DFT results

[HSE06+D3] As2Se3 (C2/m), at 1.5 GPa: calculated minimum direct band gap = 1.063 eV, harmonic average of the effective mass of holes over crystal directions = 0.329 m0; vs observed: As2Se3 (phase not stated) at ambient pressure: smallest direct gap = 2.0 eV (single crystal, 300 K, optical absorption)